Computed values

Compound, Symmetry, Method, Result
Co2NbIn, "Fm-3m, cubic", r²SCAN, minimum cobalt–indium bond distance d_min 2.66 Å; minimum cobalt–niobium bond distance d_min 2.66 Å
Au8GaSb2, "C2/m, monoclinic", r²SCAN, reflectance at a wavelength of 450 nm 64 %; reflectance at a wavelength of 550 nm 68 %; reflectance at a wavelength of 633 nm 71 %; reflectance at a wavelength of 650 nm 71 %